Calculated properties

silanol-terminated SiO2(101) in the α-cristobalite structure, α_OH = 4.9 OH/nm² (single silanols only), reaction O-Zr(C5H5)(NMe2)2* + O3 → O-Zr(C5H5)(NMe2)(NMeCH2-OOOH)* (oxidant's insertion; following O-H* + ZrCp(NMe2)3 → O-Zr(C5H5)(NMe2)2* + HNMe2; the grafted Zr is bonded to one O of the surface), A = 1.63 nm² per surface cell | r2SCAN+rVV10 (remark: not checked against measurements; an electron probably moves on adsorption; the surface has already gained unpaired spins) | adsorption energy prior to reaction, negative for binding: -1.12 eV
otherwise H-covered Si(001)-2×1 with rebonded SB steps, reaction Si3H8(g) → Si2H5* + SiH3* (dissociative adsorption) at two neighbouring rebonded atoms at a step's foot (bare Si and bare Si), 4.73 nm² cell | rev-vdW-DF2//r2SCAN+rVV10 (remark: not checked against measurements) | adsorption energy prior to reaction, negative for binding: -0.59 eV | E_rxn (product vs. separated reactants): -2.83 eV